First-principles data

formula  system  theory  remark  binding energy of occupied level 13 (counted from the highest, with levels of like energy grouped) [eV]  binding energy of occupied level 14 (counted from the highest, with levels of like energy grouped) [eV]  binding energy of occupied level 15 (counted from the highest, with levels of like energy grouped) [eV]
gaseous VCp(OH)  name: (cyclopentadienyl)(hydroxo)vanadium  G0W0@ωB97X-D3(BJ)//ωB97X-D3(BJ)  not checked against measurements  27.1  28.2  29.3